{"formula": "Cu₂Rb₂SSe", "sg": "Amm2, no. 38", "case": "at the lattice parameters of Cs₂Cu₂SSe", "xc": "r2SCAN+D3(BJ)-ATM", "remark": "without LO-TO splitting", "highest zone-center phonon [cm⁻¹]": 395}
{"formula": "PbMgCa", "sg": "P4/nmm, no. 129", "case": "external pressure of 2 GPa", "xc": "PET-OMat-S (machine-learned potential)", "remark": "without LO-TO splitting", "highest zone-center phonon [cm⁻¹]": 243}
{"formula": "Na₂SbInTe₄", "sg": "P2/m, no. 10", "xc": "MACE-MPA-0 (machine-learned potential)", "remark": "without LO-TO splitting", "highest zone-center phonon [cm⁻¹]": 152}
{"formula": "PbSe₂", "sg": "Pa3̄, no. 205", "case": "+1.2% (111) biaxial strain", "xc": "DFT-HSE06", "remark": "without LO-TO splitting", "highest zone-center phonon [cm⁻¹]": 281}
{"formula": "Hg₃Cd₂STe₄", "sg": "Cm, no. 8", "case": "uniaxial strain ε = -1.6% along [010]", "xc": "Stillinger-Weber (force field)", "remark": "without LO-TO splitting", "highest zone-center phonon [cm⁻¹]": 331}
{"formula": "Mo₂V₅", "sg": "I4/mmm, no. 139", "case": "at the lattice parameters of Ta₅Mo₂", "xc": "PET-OMAD-S (machine-learned potential)", "remark": "without LO-TO splitting", "highest zone-center phonon [cm⁻¹]": 202}
{"formula": "Ag₄SiGeTe₆", "sg": "Cm, no. 8", "xc": "DFT-PBEsol", "remark": "without LO-TO splitting", "highest zone-center phonon [cm⁻¹]": 345}
{"formula": "InAgSeTe", "sg": "R3m, no. 160", "xc": "DFT-PBEsol", "remark": "without LO-TO splitting", "highest zone-center phonon [cm⁻¹]": 228}
{"formula": "SrO₄Br₂", "sg": "Ccce, no. 68", "xc": "PET-OMAD-S+D3(BJ) (machine-learned potential)", "remark": "without LO-TO splitting", "highest zone-center phonon [cm⁻¹]": 750}
{"formula": "HfGeSe₄", "sg": "I4₁/a, no. 88", "case": "+2.4% strain along the [100] axis, no transverse cell relaxation", "xc": "SevenNet-0 (machine-learned potential)", "remark": "without LO-TO splitting", "highest zone-center phonon [cm⁻¹]": 197}
{"formula": "HgAgNaSiTe₄", "sg": "I4̄, no. 82", "xc": "DFT-HSE06", "remark": "without LO-TO splitting", "highest zone-center phonon [cm⁻¹]": 356}
{"formula": "AgLuSeTe", "sg": "R3̄m, no. 166", "xc": "DFT-PBEsol", "remark": "without LO-TO splitting", "highest zone-center phonon [cm⁻¹]": 185}
{"formula": "Sn₂Au₂MgSr", "sg": "P3̄m1, no. 164", "case": "at the lattice parameters of SrMgAu₂Ga₂", "xc": "DFT-PBEsol", "remark": "without LO-TO splitting", "highest zone-center phonon [cm⁻¹]": 240}
{"formula": "Ge₄SSe₃", "sg": "R3̄m, no. 166", "xc": "PET-MAD-S 1.6 (machine-learned potential)", "remark": "without LO-TO splitting", "highest zone-center phonon [cm⁻¹]": 237}
{"formula": "AgSr₂LiAs₂", "sg": "P6̄m2, no. 187", "xc": "DFT-PBEsol", "remark": "without LO-TO splitting", "highest zone-center phonon [cm⁻¹]": 380}
{"formula": "In₄NAs₂Bi", "sg": "I4̄, no. 82", "xc": "DFT (LDA)", "remark": "without LO-TO splitting", "highest zone-center phonon [cm⁻¹]": 463}